Simulation summary

compound & symmetry & method & calculated difference between the direct and fundamental G0W0 band gaps without excitonic effects [eV] \\
\hline
KCaBi & P4/nmm & G0W0 from r²SCAN & 0.12 \\
aluminum orthophosphate (AlPO$_{4}$) & C2 & G0W0 from r²SCAN & 0.05 \\
K$_{2}$TlAc$_{3}$Se$_{6}$ & C2/m & G0W0 from r²SCAN & 0.29 \\
Li2ZrCl6 & R-3 & G0W0 from r²SCAN & 0.10 \\
NaYSi$_{2}$O$_{6}$ & P2$_{1}$/c & G0W0 from r²SCAN & 0.00 \\
LuAlO3 & Pnma & G0W0 from r²SCAN & 0.00 \\
YHBr$_{2}$ & P6$_{3}$/mmc & G0W0 from r²SCAN & 0.07 \\
cristobalite-type BPO4 & I-4 & G0W0 from r²SCAN & 0.26 \\
zinc metaphosphate (ZnP$_{2}$O$_{6}$) & P1 & G0W0 from r²SCAN & 0.00 \\
SrCaTiO$_{4}$ & Ama2 & G0W0 from r²SCAN & 0.10 \\
Ba$_{4}$S$_{3}$Cl$_{2}$ & R-3m & G0W0 from r²SCAN & 0.14 \\
MgGe(BO$_{3}$)$_{2}$ & P-31c & G0W0 from r²SCAN & 0.00 \\
BaZrN$_{2}$ & P4/nmm & G0W0 from r²SCAN & 0.00 \\
Cs$_{3}$TaS$_{4}$ & Cmc2$_{1}$ & G0W0 from r²SCAN & 0.02 \\
KSiBO4 & P63 & G0W0 from r²SCAN & 0.09 \\
Ba$_{2}$ScVO$_{6}$ & Fm-3m & G0W0 from r²SCAN & 0.06 \\
cubic disodium tungstate & - & G0W0 from r²SCAN & 0.00 \\
LiZn$_{2}$InSe$_{4}$ & Pmn2$_{1}$ & G0W0 from r²SCAN & 0.00 \\
KLiS & P4/nmm & G0W0 from r²SCAN & 0.03 \\
Na2BO2(OH) & Pnma & G0W0 from r²SCAN & 0.00 \\
Mg$_{2}$IrH$_{5}$ & Cmcm & G0W0 from r²SCAN & 0.04 \\
Ruddlesden–Popper antiperovskite Li$_{7}$O$_{2}$Br$_{3}$ & - & G0W0 from r²SCAN & 0.34 \\
zinc imide (ZnNH) & Pmn2$_{1}$ & G0W0 from r²SCAN & 0.00 \\
lithium aluminum disulfide (LiAlS$_{2}$) & Pmc2$_{1}$ & G0W0 from r²SCAN & 0.02 \\